[PET-MAD-S 1.6 (machine-learned potential)] ZnHgSSe(010) (Pm, monoclinic), 10.1 Å film: surface energy σ = 0.26 J/m²